RbAuTe in P63/mmc by DFT (PBE) → density 6.44 g/cm³, energy above competing phases 9 meV/atom, cohesive energy 2.76 eV/atom, states at Fermi level 0.03 per eV per atom
alpha-CsCl in Pm3̄m by DFT (PBE) → density 3.76 g/cm³, energy above competing phases 47 meV/atom, cohesive energy 3.03 eV/atom; vs experiment: density 3.988 g/cm³ (CsCl type), cohesive energy 3.27 eV per atom
trigonal C₂F in P3̄m1 by r²SCAN+rVV10 → density 3.33 g/cm³, energy above competing phases 222 meV/atom, cohesive energy 6.06 eV/atom
Mn2Pt in Pnma by r2SCAN meta-GGA → density 11.37 g/cm³, energy above competing phases 19 meV/atom, cohesive energy 4.59 eV/atom, states at Fermi level 0.37 per eV per atom
trigonal Mg₂CaSb₂ in P3̄m1 by r²SCAN+rVV10 → density 3.92 g/cm³, cohesive energy 3.17 eV/atom; vs experiment: density 3.95 g/cm³ (Al2CaSi2 type, direct density measurement)
rhombohedral YbRbSe₂ in R3̄m by r2SCAN meta-GGA → density 5.70 g/cm³, energy above competing phases -13 meV/atom, cohesive energy 3.75 eV/atom, states at Fermi level 0.77 per eV per atom
Ba2Be2O(BO3)2 in P312 by r2SCAN meta-GGA → density 4.38 g/cm³, energy above competing phases -7 meV/atom, cohesive energy 6.37 eV/atom
monoclinic ZrMg₂Br₆ in P2₁/m by r²SCAN+rVV10 → density 4.34 g/cm³, energy above competing phases 20 meV/atom, cohesive energy 3.68 eV/atom
monoclinic Hg₂CuAsS₄ in Cm by r²SCAN+rVV10 → density 6.18 g/cm³, cohesive energy 2.82 eV/atom
orthorhombic Sb₂O₃ in Cmcm by DFT (PBE) → density 3.37 g/cm³, energy above competing phases 31 meV/atom, cohesive energy 4.20 eV/atom; vs experiment: Sb2O3 (orthorhombic, Pccn): density 5.7 g/cm³ (approximate); Sb2O3 (phase not stated): cohesive energy 4.0547 eV per atom (0 K)
tetragonal Fe₂CoSe₄ in I4̄ by r2SCAN meta-GGA → density 4.96 g/cm³, cohesive energy 3.77 eV/atom
RbInO2 in I-42d by r2SCAN meta-GGA → density 5.01 g/cm³, energy above competing phases 53 meV/atom, cohesive energy 3.89 eV/atom
orthorhombic In₇Ni₁₄Co in Amm2 by DFT (PBEsol) → density 9.33 g/cm³, states at Fermi level 0.79 per eV per atom
beta-RbCrCl3 in C2/m by r²SCAN+U → density 2.99 g/cm³, energy above competing phases -8 meV/atom
orthorhombic CrCo₂S₆ in Pnnm by DFT (PBE) → density 4.66 g/cm³, energy above competing phases 45 meV/atom, cohesive energy 4.05 eV/atom, states at Fermi level 0.31 per eV per atom
orthorhombic MgLiN by DFT (PBE) → density 2.37 g/cm³, energy above competing phases -54 meV/atom, cohesive energy 3.43 eV/atom; vs experiment: MgLiN (antifluorite type): density 2.41 g/cm³
CdAs2Te2 in C2221 by r2SCAN meta-GGA → density 5.12 g/cm³, energy above competing phases 122 meV/atom, cohesive energy 2.38 eV/atom
monoclinic BiLuSr₂O₆ in P2₁/c by r2SCAN meta-GGA → density 7.50 g/cm³, energy above competing phases -55 meV/atom, cohesive energy 5.40 eV/atom
triclinic Na₂Ni(SeO₄)₂·2H₂O in P1̄ by r²SCAN+U+rVV10 → density 3.59 g/cm³, energy above competing phases -29 meV/atom
tetragonal HgCs₃Cl₅ in I4/mcm by r²SCAN+rVV10 → density 4.16 g/cm³, energy above competing phases 9 meV/atom, cohesive energy 2.94 eV/atom
antifluorite Mg₂Ge in Fm3̄m by r2SCAN meta-GGA → density 3.12 g/cm³, energy above competing phases -101 meV/atom, cohesive energy 2.79 eV/atom; vs experiment: density 3.08 g/cm³ (antifluorite)
monoclinic BeMgSi₂N₄ in Pc by r2SCAN meta-GGA → density 3.19 g/cm³, energy above competing phases 43 meV/atom, cohesive energy 5.59 eV/atom
trigonal PtRbCsC₂ in P3̄m1 by r²SCAN+rVV10 → density 5.35 g/cm³, energy above competing phases 8 meV/atom, cohesive energy 4.77 eV/atom
orthorhombic ZrI₂Cl₂ in Cmmm by DFT (PBE) → density 3.46 g/cm³, energy above competing phases 64 meV/atom, cohesive energy 3.68 eV/atom